Simulation summary

With r2SCAN with HSE06 band edges, we obtain for a Zr$_2$Si/β-Ga$_2$O$_3$(100) stack (remark: this method failed its lab check) an electron injection barrier of 0.06 eV and a hole injection barrier of 4.13 eV.
With r2SCAN with HSE06 band edges, we obtain for a Ti/AlN(0001) stack (remark: this method failed its lab check) an electron injection barrier of 2.84 eV and a hole injection barrier of 2.77 eV.
With r2SCAN+rVV10 with HSE06 band edges, we obtain for hexagonal C(0001)/orthorhombic SiS$_2$(100) (remark: this method failed a lab check: a barrier's change between two metals on one substrate) an electron injection barrier of 1.20 eV and a hole injection barrier of 2.68 eV.
With r2SCAN+rVV10 with HSE06 band edges, we obtain for monoclinic Ta$_2$Se$_3$(10-1)/cubic RbGeI$_3$(110) (remark: this method failed a lab check: a barrier's change between two metals on one substrate) an electron injection barrier of -0.04 eV and a hole injection barrier of 0.39 eV.
With r2SCAN+rVV10 with HSE06 band edges, we obtain for cubic Bi$_2$Ru$_2$O$_7$(110)/tetragonal InGaAs$_2$(100) [zincblende (110)] (remark: this method failed a lab check: a barrier's change between two metals on one substrate) an electron injection barrier of 0.01 eV and a hole injection barrier of 0.55 eV.
Calculations on CoSi$_2$(001)//Si$_{0.5}$Ge$_{0.5}$(001) interface, Al on Ge/Si site (1.62×10¹⁴ per cm²) with HSE06 hybrid DFT (remark: an idealized interface; the same calculation in r2SCAN failed its lab check) yield an n-type Schottky barrier Φ$_{Bn}$ of 0.77 eV and a barrier height for hole injection from the contact of 0.16 eV.
With r2SCAN with HSE06 band edges, we obtain for a Zr$_5$Si$_3$/Si(001) stack, with Te segregation (remark: this method failed its lab check) an electron injection barrier of 0.31 eV and a hole injection barrier of 0.80 eV.
Calculations on an Au/ZnTe(001) stack with r2SCAN with HSE06 band edges (remark: this method failed a lab check: a barrier's change between two contacts on one III–V crystal; this method failed a lab check: a barrier's change between two nitrides or other such compounds on Si or Ge) yield an electron injection barrier of 1.22 eV and a hole injection barrier of 0.74 eV. In the lab, Au on ZnTe shows a Schottky barrier for holes of 0.65 eV (p-type).
Calculations on orthorhombic HfGe$_2$(010)/rhombohedral AgScO$_2$(0001) with r2SCAN+rVV10 with HSE06 band edges (remark: this method failed a lab check: a barrier's change between two metals on one substrate) yield an electron injection barrier of 2.25 eV and a hole injection barrier of 1.27 eV.
With r2SCAN+rVV10 with HSE06 band edges, we obtain for Cmcm CaAg(111) on I4/mmm Ba2PbO4(001) (remark: this method failed a lab check: a barrier's change between two metals on one substrate) an electron injection barrier of -0.15 eV and a hole injection barrier of 2.56 eV.
Calculations on Cr(110) on a M′-fergusonite-structured YTaO$_4$(010) substrate with r2SCAN+rVV10 with HSE06 band edges yield an electron injection barrier of 1.15 eV.
Calculations on cubic Co$_2$MnSn(110)/tetragonal CdSnP$_2$(110) with r2SCAN+rVV10 with HSE06 band edges (remark: this method failed a lab check: a barrier's change between two metals on one substrate) yield an electron injection barrier of 0.08 eV and a hole injection barrier of 1.12 eV.
Calculations on a TaCr$_2$/Si(110) stack with r2SCAN with HSE06 band edges (remark: this method failed its lab check) yield an electron injection barrier of 0.42 eV and a hole injection barrier of 0.70 eV.
Calculations on an ErSi/Si(110) stack, with Ba segregation with r2SCAN with HSE06 band edges (remark: this method failed its lab check; 4f levels left out) yield an electron injection barrier of 0.51 eV and a hole injection barrier of 0.61 eV.
Calculations on a C$_{49}$-TiSi$_2$/Si(001) stack, with As segregation with r2SCAN with HSE06 band edges (remark: this method failed its lab check) yield an electron injection barrier of 0.59 eV and a hole injection barrier of 0.53 eV.
With r2SCAN+rVV10 with HSE06 band edges, we obtain for hexagonal Ti$_2$GaN(0001)/cubic BP(110) (remark: this method failed a lab check: a barrier's change between two metals on one substrate) an electron injection barrier of 1.13 eV and a hole injection barrier of 0.82 eV.
With r2SCAN+rVV10 with HSE06 band edges, we obtain for Fm-3m TiC(100) on P42/nmc ZrO2(100) (remark: this method failed a lab check: a barrier's change between two metals on one substrate) an electron injection barrier of 2.30 eV and a hole injection barrier of 3.39 eV.
With r2SCAN with HSE06 band edges, we obtain for PtSi on Si(001), with segregated N (remark: this method failed its lab check) an electron injection barrier of 0.89 eV and a hole injection barrier of 0.22 eV.
Calculations on orthorhombic ZrSi(111)/orthorhombic PtF$_4$(110) with r2SCAN+rVV10 with HSE06 band edges (remark: this method failed a lab check: a barrier's change between two metals on one substrate) yield an electron injection barrier of 1.09 eV and a hole injection barrier of 2.21 eV.
With HSE06 hybrid DFT, we obtain for interfacial Co_Ni in NiSi$_2$(110)/Si(110) (1.59×10¹⁴ per cm²) (remark: an idealized interface; the same calculation in r2SCAN failed its lab check) an n-type Schottky barrier Φ$_{Bn}$ of 0.45 eV and a barrier height for hole injection from the contact of 0.70 eV.
Calculations on cubic AcH$_2$(111)/orthorhombic GeS(001) with r2SCAN+rVV10 with HSE06 band edges (remark: this method failed a lab check: a barrier's change between two metals on one substrate) yield an electron injection barrier of 0.94 eV and a hole injection barrier of 0.75 eV.
With r2SCAN with HSE06 band edges, we obtain for a Cd/CdZnTe$_2$(110) stack (remark: this method failed a lab check: a barrier's change between two contacts on one III–V crystal; this method failed a lab check: a barrier's change between two nitrides or other such compounds on Si or Ge) an electron injection barrier of 0.67 eV and a hole injection barrier of 0.81 eV.
With r2SCAN with HSE06 band edges, we obtain for a RuGa/diamond(111) stack (remark: this method failed its lab check) an electron injection barrier of 3.92 eV and a hole injection barrier of 1.37 eV.
With r2SCAN+rVV10 with HSE06 band edges, we obtain for cubic Pt(100)/tetragonal InGaSb$_2$(001) [zincblende (100)] (remark: this method failed a lab check: a barrier's change between two metals on one substrate) an electron injection barrier of 0.16 eV and a hole injection barrier of -0.05 eV.